Calculated properties

| compound | case | functional | remark | thermodynamic threshold (T = 0 K) [eV] |
|---|---|---|---|---|
| gas-phase ion-pair formation e⁻ + NiF(dmamp) → Ni(dmamp)⁺ + F⁻ + e⁻ | dmamp: 1-dimethylamino-2-methyl-2-propoxo | B2GP-PLYP-D3(BJ)//ωB97X-D3(BJ) | not checked against measurements | 8.33 |
| the gas-phase dissociative ionization e⁻ + AlBr3(CO) → AlBr2(CO) + Br⁺ + 2 e⁻ | - | r²SCAN-D4//ωB97X-D3(BJ) | not checked against measurements | 15.90 |
| gas-phase EI fragmentation pathway AlCl₃(CO) + e⁻ → AlCl₂(CO) + Cl⁺ + 2e⁻ | - | PBE0-D3(BJ)//ωB97X-D3(BJ) | not checked against measurements | 17.80 |
| the gas-phase dissociative electron attachment e⁻ + ZnCl(NSi2H6) → Zn(NSi2H6) + Cl⁻ | - | B2GP-PLYP-D3(BJ)//ωB97X-D3(BJ) | not checked against measurements | 0.95 |
| gas-phase ion-pair formation e⁻ + BiMe3 → BiMe2⁺ + CH3⁻ + e⁻ | - | ωB97M-V//ωB97X-D3(BJ) | not checked against measurements | 9.26 |
| appearance of I⁺ from gaseous SiI$_{3}$ under electron impact (co-products: SiI$_{2}$ + 2 e⁻) | - | CCSD(T)//ωB97X-D3(BJ) | not checked against measurements | 11.72 |
| gas-phase dissociative electron capture by CF$_{3}$OCH$_{3}$ producing the rearrangement ion [CF$_{3}$OCH$_{2}$]⁻ and a free H atom | parent molecule: methyl trifluoromethyl ether | PBE0-D3(BJ)//ωB97X-D3(BJ) | not checked against measurements | 2.02 |
| dissociative electron ionisation of an isolated SbBr$_{2}$(NH$_{2}$) molecule into SbBr$_{2}$⁺, neutral NH$_{2}$ and 2 outgoing electrons | - | r²SCAN-D4//ωB97X-D3(BJ) | not checked against measurements | 10.72 |